Calculated properties

We ran r²SCAN on RhSrBaGe in R3m and found that its N(E) within ~0.4 eV of EF is 0.891 states/eV per atom.
When the point defect Va_Pt^0 (next to 7 Al and 1 Ni) in Al7CuNiPt3 in Amm2 (24-site supercell) is calculated with WC, the N(E) within ~0.4 eV of EF is 0.409 states/eV per atom.
We ran sX-LDA on Heusler AlCu2Ti and found that its N(E) within ~0.4 eV of EF is 0.355 states/eV per atom.
We ran SG4 on Al substituting for Ge in MgPt7Ge2Bi2 in Fmmm (1 in 4) and found that its N(E) within ~0.4 eV of EF is 0.563 states/eV per atom.
When the point defect Zr_Hf (6-fold site) in SnVHf10Sb4 in C2 (substituted fraction x = 1/20) is calculated with r²SCAN, the N(E) within ~0.4 eV of EF is 0.728 states/eV per atom.
We ran optB88-vdW on the point defect Sb_Ni (site 1 of 2) in Ni4CaO8 in R-3m (x_Sb = 25%) and found that its N(E) within ~0.4 eV of EF is 0.200 states/eV per atom, its spin polarization near EF is 42.81 %, its total spin moment ms of the cell is 2.999 Bohr magnetons and its maximum local spin moment is 0.705 Bohr magnetons.
We ran LDA on Zr5C4N in Immm and found that its N(E) within ~0.4 eV of EF is 0.182 states/eV per atom.
We ran r²SCAN on Rh2ZrSc in Fm-3m and found that its N(E) within ~0.4 eV of EF is 0.724 states/eV per atom.
We ran OFR2 on the point defect Cd_Cu in Sn2CuS4 in I41/amd (substituted fraction x = 1/4) and found that its N(E) within ~0.4 eV of EF is 0.421 states/eV per atom.
When the point defect B_As in Cu3AsS4 in P-43m (substituted fraction x = 1/4) is calculated with PBEsol, the N(E) within ~0.4 eV of EF is 0.480 states/eV per atom.
When a neutral Fe vacancy in Fe3PtNi4 in R-3m (32-atom cell) is calculated with HSE06 (remark: doubtful: the cells may be in different spin or electronic states, so their differences needn't come from the stated change), the N(E) within ~0.4 eV of EF is 0.247 states/eV per atom, the spin polarization near EF is -29.02 %, the total spin moment ms of the cell is 50.41 Bohr magnetons and the maximum local spin moment is 3.389 Bohr magnetons.
When the point defect La_Ca^0 in LaCa2Se3 in P-3m1 (24-site supercell) is calculated with SOGGA, the N(E) within ~0.4 eV of EF is 0.314 states/eV per atom.
When Ag3Pd2Pt in P-3m1 is calculated with PBEsol (remark: doubtful), the N(E) within ~0.4 eV of EF is 0.636 states/eV per atom.
We ran r²SCAN on a neutral Si interstitial in SnSi3 in P3m1 (48-atom cell) and found that its N(E) within ~0.4 eV of EF is 0.097 states/eV per atom.
We ran v2-sregTM on the point defect Ni_i^0 in NiCo4WSi9 in R3m (45-site supercell) and found that its N(E) within ~0.4 eV of EF is 0.326 states/eV per atom.
When the point defect Ga_i^0 in Ga6Au3Sr2 in P31m (33-site supercell) is calculated with HISS, the N(E) within ~0.4 eV of EF is 0.306 states/eV per atom.